Computed values

When HgCd6SeTe6 (R3m) is calculated with PET-OMat-S+D3(BJ) (machine-learned potential), the elastic tensor component C44 is 9.24 GPa, the Poisson's ratio ν_H in the Hill approximation is 0.372, the polycrystalline P-wave velocity is 2.999 km s⁻¹, the transverse sound velocity v_t of the polycrystalline aggregate is 1.355 km s⁻¹ and the Debye temperature Θ_D from the average sound velocity is 140.5 K. When YPd4Ag (F-43m) is calculated with WC, the density of states within about 0.2 eV of the Fermi energy is 0.777 states/eV per atom. We ran HSE06 on In₂Tl₂RbCs₃Te₄ (Pm) and found that its volume per atom is 45.7 A^3/atom. When VMo (Pm-3m) is calculated with mBEEF, the density of states within about 0.2 eV of the Fermi energy is 0.644 states/eV per atom and the Fermi velocity averaged over the Fermi surface is 7.057 10⁵ m/s. When TiZr₂WN₂ (Amm2) is calculated with AM05 (remark: doubtful: it includes the strain energy of another functional's geometry), the heat of formation is -1.07 eV per atom. When La₄Te₃SeCl₄ (Fmm2) is calculated with rVV10, the volume per atom is 36.1 A^3/atom. We ran rev-vdW-DF2 on ZrHf₂N (Cmmm) and found that its density of states within about 0.2 eV of the Fermi energy is 0.456 states/eV per atom and its Fermi velocity averaged over the Fermi surface is 3.869 10⁵ m/s. We ran PBEsol on Zn₂HgCaTe₄ (I4̄) and found that its elastic tensor component C13 is 35.24 GPa, its elastic tensor component C33 is 45.17 GPa, its elastic tensor component C44 is 11.50 GPa, its Poisson's ratio ν_H in the Hill approximation is 0.391, its polycrystalline P-wave velocity is 3.079 km s⁻¹ and its transverse sound velocity v_t of the polycrystalline aggregate is 1.300 km s⁻¹. When VCu₃O₃Te (R3m) is calculated with r2SCAN, the calculated E_gap is 1.51 eV. We ran PBEsol on PtRuTiHfSb₂ (Cc) (+1.6% uniaxial strain along [010]) and found that its energy relative to the unstrained structure is 2.701 meV per atom and its uniaxial stress σ (positive in tension) is 2.751 GPa. We ran MACE-MPA-0 (machine-learned potential) on IrPtAl2 (P4/mmm) (remark: without LO-TO splitting) and found that its highest optical phonon frequency at Γ is 294 cm-1. When Hg₅Be₃S₆Se₂ (P3m1) is calculated with PET-OMat-S (machine-learned potential) (remark: without LO-TO splitting), the highest optical phonon frequency at Γ is 617 cm-1. When In₄P₂AsSb (P4̄2m) is calculated with PET-OMAD-S (machine-learned potential), the K_0 is 54 GPa. When Sr₂SbI (R3̄m) is calculated with PBEsol, the K_0 is 24 GPa. When Sn₄Zn₃MgSc₄ (Imm2) is calculated with LDA (remark: doubtful: it includes the strain energy of another functional's geometry), the heat of formation is -0.47 eV per atom. We ran HSE06 on CdZn4S3Te2 (R3m) and found that its heat of formation is -0.74 eV per atom.